Computed values

PET-OMat-S (machine-learned potential) gives CoPdSi₄ (P4/mmm) an average volume per atom of 14.3 Å³ per atom. MACE-MPA-0 (machine-learned potential) gives Ge₃Cd₃STe₅ (Pmmm) a formation energy per atom of -0.21 eV/atom. PBE gives NbVReWS8 (Pmm2) a near-Fermi-level density of states (DOS, window half-width ≈ 0.4 eV) of 0.505 states/eV per atom. r2SCAN gives AuAgIn₂Sn₆ (C2) (with the lattice vectors of AuCuIn₂Sn₆) (remark: doubtful) a near-Fermi-level density of states (DOS, window half-width ≈ 0.2 eV) of 0.380 states/eV per atom. PBEsol predicts that Bi₂AlGaO₆ (R3) has a CBM effective mass of 0.50 m0. GFN1-xTB (tight binding) gives InAl₂P₂As (P3m1) a lowest q = 0 optical phonon frequency ν_opt (minus sign if imaginary) of 32.64 1/cm. PBEsol predicts that Ba₂MnCdO₄ (P4/mmm) has an average volume per atom of 17.0 Å³ per atom. PBEsol gives Zr3Sn3N8 (R-3m) a compression modulus of 194 GPa. PBE+D3 predicts that Mg₂Zn₂SeTe₃ (Pm) (+3% equibiaxial strain in (001)) has a CBM effective mass of 0.11 m0. LDA predicts that PbGe₂ZrTe₅ (P3m1) (remark: doubtful: it includes the strain energy of another functional's geometry) has a formation energy per atom of -0.34 eV/atom. r2SCAN gives Sr₂FeTaO₆ (P4/mmm) (+0.8% strain applied along the [100] axis) a net spin moment of 0.47 Bohr magnetons per atom. PET-MAD-S 1.6 (machine-learned potential) gives Pb₃Si₇ (R3m) a formation energy per atom of 0.37 eV/atom. B3LYP predicts that Ba2SnTi3O9 (P4/mmm) has a computed minimum vertical band gap of 3.023 eV. LDA gives orthorhombic barium titanate (remark: doubtful: it includes the strain energy of another functional's geometry) a ΔE relative to P4mm of -0.14 meV/atom. LDA predicts that Ni₃Al₅ (P4/mmm) ((001) plane strained biaxially by +2%, remaining dimensions unchanged) (remark: doubtful: the k-mesh, or the interpolation on it, may be too coarse) has a near-Fermi-level density of states (DOS, window half-width ≈ 0.2 eV) of 0.326 states/eV per atom. PBE0@PBE predicts that PbZrO₂Br₂ (P4mm) has a computed minimum vertical band gap of 4.785 eV. r2SCAN predicts that NiInF₅ (Cmcm) has a maximum spin magnetic moment on a single atom of 1.790 μ_B. LDA predicts that PtAuNiAl (Pmmm) (external pressure of 9 GPa) has an average volume per atom of 13.1 Å³ per atom. HSE06@PBE predicts that Li₂HfMoO₆ (R3) (-1.5% strain along [0001], no Poisson relaxation) has a computed bandgap energy of 4.40 eV. HSE06@PBE predicts that Zr₂GeSiO₈ (Cmmm) has a computed bandgap energy of 3.20 eV. PBEsol gives ZrTaSi₄ (Amm2) a ρ_calc of 6.884 g/cm^3, an average nearest-neighbor distance of 2.542 Å, a unit-cell parameter a of 3.628 Å, a length of lattice vector b of 3.612 Å, a unit-cell parameter c of 14.16 Å and an average distance from the Zr site to its 10 nearest neighbors of 2.771 Å. optB86b-vdW predicts that cubic cesium tin bromide (Pm3̄m) has a computed bandgap energy of 0.55 eV. rev-vdW-DF2 gives Ge₂SbGaTe₅ (P3m1) (+1.5% equibiaxial strain in (0001)) a unit-cell parameter a of 4.258 Å, a unit-cell parameter c of 16.47 Å, a ρ_calc of 6.259 g/cm^3, an average nearest-neighbor distance of 2.943 Å, a shortest Ga nearest-neighbour distance of 2.805 Å and a longest Ga–neighbour distance in the first coordination sphere of 3.102 Å. PBEsol gives hafnium oxide (HfO₂) (P4₂/nmc) (-2.4% equibiaxial strain in (100)) a CBM effective mass of 0.76 m0. PBEsol predicts that B2 LuIr has a computed bandgap energy of 0.00 eV. PBE gives HfSi₄C₅ (R3m) (remark: doubtful: it includes the strain energy of another functional's geometry) a formation energy per atom of -0.17 eV/atom. PBEsol gives YCo5 (P6/mmm) (+1.5% biaxial strain in the (0001) plane) a net spin moment of 1.20 Bohr magnetons per atom. When unstrained YCo5 (CaCu5 type, P6/mmm) is measured, the saturation moment per atom is 1.37 μB (1.4 K). r²SCAN+rVV10 gives SnGeO₂ (P4/nmm) (+3% equibiaxial strain in (001)) an average volume per atom of 16.0 Å³ per atom. LDA predicts that Ga2SeS (R3m) has a formation energy per atom of -0.63 eV/atom. PBE gives titanium dioxide-II (Pbcn) (+1% strain applied along the [001] axis) a computed minimum vertical band gap of 2.707 eV. Experiment gives unstrained TiO2 (anatase, I41/amd) a smallest direct gap of 3.5 eV. PBE+D3(BJ) gives Re₂S₃Te (P3m1) a ρ_calc of 8.855 g/cm^3, an average nearest-neighbor distance of 2.445 Å, a unit-cell parameter a of 3.227 Å, a unit-cell parameter c of 12.40 Å and an average distance from the Re site to its 6 nearest neighbors of 2.483 Å. RPBE predicts that an atomically thin sheet of nickel(II) telluride (NiTe) (in-plane ε_xx = ε_yy = +2.4%) has a work function φ of 4.34 eV.